First-principles data

crystal & symmetry & functional & calculated band gap E$_{g}$ [eV] & experiment \\
\hline
niobium disulphide & P-3m1 & vdW-DF-C09 & 0.00 & NbS2 (phase not stated): band gap = 0 eV (a metal, no gap) \\